Computed values

| compound | symmetry | theory | real part ε$_{1}$ of the complex permittivity for 633 nm light | ε″(633 nm) |
|---|---|---|---|---|
| Hf$_{5}$In$_{4}$Zn | P4/mmm | r²SCAN | 4.6 | 17 |